Crystal; Symmetry; System; Functional; Phonon frequency below which 50% of the heat is carried for a grain size of 100 nm [1/cm]; Phonon frequency below which 90% of the heat is carried for a grain size of 100 nm [1/cm]
Y₆MnSi₂S₁₄; P3; absolute temperature 600 K; r²SCAN; 47; 112
Ba₃SiS₅; Pnma; absolute temperature 600 K; r²SCAN+rVV10; 36; 96
Ca₂LaTaN₄; Pmn2₁; absolute temperature 300 K; r²SCAN; 65; 199
Sr₂HfO₄; P4₂/ncm; absolute temperature 300 K; r²SCAN; 73; 337
BaSr₂S₃; P3̄m1; absolute temperature 600 K; r²SCAN+rVV10; 67; 139
palladium tetrafluoride; Fdd2; absolute temperature 300 K; r²SCAN; 59; 177
BaMg₅Si₃; Cmcm; absolute temperature 600 K; r²SCAN; 71; 245
wurtz-stannite Li₂CdGeO₄; -; absolute temperature 600 K; r²SCAN; 61; 241
SrCa₂F₆; I4/mmm; absolute temperature 300 K; r²SCAN; 111; 258
CaLaNS; R3m; absolute temperature 600 K; r²SCAN; 81; 209
La₂ScVS₆; P2₁/c; absolute temperature 600 K; r²SCAN; 53; 222
Hf(CN2)2; Pbcn; at 300 K; r²SCAN; 52; 201
Mg7FeSi4O16; P-1; at 300 K; r²SCAN+U; 120; 261
K₂PaSe₃; C2/m; absolute temperature 600 K; r²SCAN+rVV10; 40; 96
Zn₃BeS₄; R3m; absolute temperature 300 K; r²SCAN; 79; 169
NaNd2RuO6; P21/c; at 300 K; r²SCAN; 61; 221
NiVO₄; C2/m; absolute temperature 300 K; r²SCAN+U; 114; 320
ZnBe₃Te₄; P4̄3m; absolute temperature 600 K; r²SCAN; 76; 128
Cd2Sn2SbAs3; C2; at 300 K; r²SCAN+rVV10; 42; 104
BiGeF₇; P2₁; absolute temperature 300 K; r²SCAN; 44; 467
magnesium germanium nitride; Cm; absolute temperature 600 K; r²SCAN; 144; 287
SrGe₂B₂O₈; Pnma; absolute temperature 600 K; r²SCAN; 61; 264
Cu₃VTe₃S; R3m; absolute temperature 600 K; r²SCAN; 41; 72
Mg₂ZnF₆; P3̄m1; absolute temperature 300 K; r²SCAN; 84; 239
SrRhRuO₆; P312; absolute temperature 600 K; r²SCAN; 75; 280
Heusler alloy Ru₂TiGe; -; absolute temperature 600 K; r²SCAN; 147; 226
NaSr₃RuO₆; R3̄c; absolute temperature 300 K; r²SCAN; 80; 192
half-Heusler TbNiSb; -; absolute temperature 600 K; r²SCAN; 82; 143
ilmenite-type MgMnO₃; -; absolute temperature 600 K; r²SCAN+U; 143; 334
Ag3TaTe4; P-43m; at 300 K; r²SCAN+rVV10; 24; 45
mückeite (BiCuNiS₃); -; absolute temperature 600 K; r²SCAN; 31; 101
AgTiTeO6; C2/c; at 300 K; r²SCAN; 74; 197